- Sn$_4$Ge$_4$SeTe$_7$ (space group #8), biaxial ε$_∥$ = -1.5%, (100) plane: r2SCAN lattice constant a 30.73 Å, lattice constant b 4.243 Å, lattice constant c 7.392 Å, density 6.005 g/cm³, mean distance to the nearest neighbour 2.819 Å, shortest distance from Se to its first shell of neighbours 2.574 Å
- ScAl$_3$O$_6$ (space group #8), biaxial ε$_∥$ = +3.6%, (100) plane: r2SCAN lattice constant a 11.80 Å, lattice constant b 3.126 Å, lattice constant c 5.963 Å, density 3.464 g/cm³, mean distance to the nearest neighbour 1.829 Å, shortest distance from Al to its first shell of neighbours 1.777 Å
- ordered Mg$_{0.5}$Cd$_{0.5}$S (space group #166), uniaxial strain ∥ [11$\bar{2}$0]: -1.6%: PBE lattice constant a 3.794 Å, lattice constant c 18.69 Å, density 4.338 g/cm³, mean distance to the nearest neighbour 2.645 Å, shortest distance from Cd to its first shell of neighbours 2.723 Å, longest distance from Cd to its first shell of neighbours 2.743 Å
- Sn$_2$SiGeS$_4$Se$_4$ (space group #5): r2SCAN lattice constant a 8.404 Å, lattice constant b 9.579 Å, lattice constant c 8.337 Å, density 3.873 g/cm³, mean distance to the nearest neighbour 2.266 Å, β of the conventional cell 91.91 °